With RPBE//r2SCAN+rVV10, we obtain for the reaction Hf* + 4 F* + 4 Al(CH3)3(g) → Hf vacancy + Hf(CH3)4(g) + 4 AlF(CH3)2(g) at a top Hf atom (originally bonded to 6 F) on HfF4(-111) facet (surface area of 1.78 nm² per cell) (remark: r2SCAN+rVV10 missed its lab check on which materials etch) an overall reaction energy per atom removed of 2.48 eV.

Calculations on the reaction Ga* + 3 F* + 2 HBr(g) → GaFBr2(g) + 2 HF(g) at the added Ga atom (originally bonded to 6 F) on GaF3(01-12) with one added GaF3 unit (2.01 nm² cell) with rev-vdW-DF2//r2SCAN+rVV10 (remark: r2SCAN+rVV10 missed its lab check on which materials etch) yield an overall reaction energy per atom removed of 1.10 eV.